Computed values

1. reaction Mo(C6H6)* + O* → Mo* + cyclo[CH(O)CHCHCHCHCH]* on Mo(110): harmonic transition-state theory on rev-vdW-DF2 (remark: this method missed its lab check on barriers; only an estimate, as no saddle converged) log10 k_fwd (s⁻¹ per site, unit coverages) at 200 °C -8.4, log10 k_fwd (s⁻¹ per site, unit coverages) at 300 °C -4.7, log10 k_fwd (s⁻¹ per site, unit coverages) at 400 °C -2.1, 300 °C reverse rate constant per site at unit coverages, log10(k/s⁻¹) 12.4
2. the reaction IrH(PF3)2* → Ir(PF3)2* + H* on Ir(111): harmonic transition-state theory on optB88-vdW//rev-vdW-DF2 (remark: the same calculation in rev-vdW-DF2 missed its lab check on barriers) lg(k_fwd/s⁻¹) at 200 °C 11.8, lg(k_fwd/s⁻¹) at 300 °C 12.0, lg(k_fwd/s⁻¹) at 400 °C 12.2, 300 °C reverse rate constant per site at unit coverages, log10(k/s⁻¹) 12.0
3. *MoOI4 → *MoI4 + *O on t-MoSi2(112) (tetragonal phase, Si-terminated): harmonic transition-state theory on optB88-vdW//rev-vdW-DF2 (remark: the same calculation in rev-vdW-DF2 missed its lab check on barriers; the surface itself rearranges; an earlier saddle may be higher) lg(k_fwd/s⁻¹) at 200 °C 9.6, lg(k_fwd/s⁻¹) at 300 °C 10.1, lg(k_fwd/s⁻¹) at 400 °C 10.4
4. the reaction Ti(NH2)* → Ti* + NH2* on N/Ti-terminated TiN(100): harmonic transition-state theory on rev-vdW-DF2 (remark: this method missed its lab check on barriers) lg(k_fwd/s⁻¹) at 200 °C -3.9, lg(k_fwd/s⁻¹) at 300 °C -1.0, lg(k_fwd/s⁻¹) at 400 °C 1.0, 300 °C reverse rate constant per site at unit coverages, log10(k/s⁻¹) 10.6
5. the reaction CCCCC* → CCC* + C2* on Ru/Si-terminated CsCl-type RuSi(110): harmonic transition-state theory on optB88-vdW//rev-vdW-DF2 (remark: the same calculation in rev-vdW-DF2 missed its lab check on barriers; the surface itself rearranges) lg(k_fwd/s⁻¹) at 200 °C -2.2, lg(k_fwd/s⁻¹) at 300 °C 0.3, lg(k_fwd/s⁻¹) at 400 °C 2.1, 300 °C reverse rate constant per site at unit coverages, log10(k/s⁻¹) 3.4
6. reaction SiCl3N(CH3)2* → SiCl2N(CH3)2* + Cl* on Si-terminated ZrSi2(021) (axes c < a < b): harmonic transition-state theory on rev-vdW-DF2 (remark: this method missed its lab check on barriers) lg(k_fwd/s⁻¹) at 200 °C 7.9, lg(k_fwd/s⁻¹) at 300 °C 8.6, lg(k_fwd/s⁻¹) at 400 °C 9.2, 300 °C reverse rate constant per site at unit coverages, log10(k/s⁻¹) -3.8, common logarithm of the reaction probability per molecule striking the surface from the gas at 300 °C -3.4
7. dissociation step *OCCHCO → *CHCO + *CO on the (10-11) facet of Ru: harmonic transition-state theory on r2SCAN+rVV10//rev-vdW-DF2 (remark: the same calculation in rev-vdW-DF2 missed its lab check on barriers) lg(k_fwd/s⁻¹) at 200 °C 3.0, lg(k_fwd/s⁻¹) at 300 °C 4.9, lg(k_fwd/s⁻¹) at 400 °C 6.3, 300 °C reverse rate constant per site at unit coverages, log10(k/s⁻¹) -0.4
8. reaction 2 NH2* → NH3* + NH* on N-terminated ε-TaN(10-11): harmonic transition-state theory on r2SCAN+rVV10//rev-vdW-DF2 (remark: the same calculation in rev-vdW-DF2 missed its lab check on barriers) log10 k_fwd (s⁻¹ per site, unit coverages) at 200 °C -0.5, log10 k_fwd (s⁻¹ per site, unit coverages) at 300 °C 1.9, log10 k_fwd (s⁻¹ per site, unit coverages) at 400 °C 3.5, 300 °C reverse rate constant per site at unit coverages, log10(k/s⁻¹) 6.3
9. the reaction CNH2* → NH2* + C* on Si-terminated Mo3Si(110): harmonic transition-state theory on r2SCAN+rVV10//rev-vdW-DF2 (remark: the same calculation in rev-vdW-DF2 missed its lab check on barriers) lg(k_fwd/s⁻¹) at 200 °C 0.2, lg(k_fwd/s⁻¹) at 300 °C 2.5, lg(k_fwd/s⁻¹) at 400 °C 4.2, 300 °C reverse rate constant per site at unit coverages, log10(k/s⁻¹) 2.1
10. CH2CHC(a) → CHCHC(a) + H(a) on the Al-terminated (110) face of Al3Ti: harmonic transition-state theory on r2SCAN+rVV10//rev-vdW-DF2 (remark: the same calculation in rev-vdW-DF2 missed its lab check on barriers) lg(k_fwd/s⁻¹) at 200 °C 0.7, lg(k_fwd/s⁻¹) at 300 °C 3.0, lg(k_fwd/s⁻¹) at 400 °C 4.6, 300 °C reverse rate constant per site at unit coverages, log10(k/s⁻¹) 3.6
11. CH3C(CH2)NCHC(a) → CH2C(CH2)NCHC(a) + H(a) on the Si-terminated (111) face of NiSi2: harmonic transition-state theory on RPBE//rev-vdW-DF2 lg(k_fwd/s⁻¹) at 200 °C 4.7, lg(k_fwd/s⁻¹) at 300 °C 6.0, lg(k_fwd/s⁻¹) at 400 °C 7.0, 300 °C reverse rate constant per site at unit coverages, log10(k/s⁻¹) 4.8
12. dissociation of SiCl2N(C(CH3)(NCH(CH3)2))(CH(CH3)2)* into iPr-amd* and SiCl2* on Ni-terminated δ-Ni2Si(100) (b < a < c setting), iPr-amd: N,N'-diisopropylacetamidinate: harmonic transition-state theory on optB88-vdW//rev-vdW-DF2 (remark: the same calculation in rev-vdW-DF2 missed its lab check on barriers) lg(k_fwd/s⁻¹) at 200 °C 6.7, lg(k_fwd/s⁻¹) at 300 °C 7.7, lg(k_fwd/s⁻¹) at 400 °C 8.4, 300 °C reverse rate constant per site at unit coverages, log10(k/s⁻¹) 6.6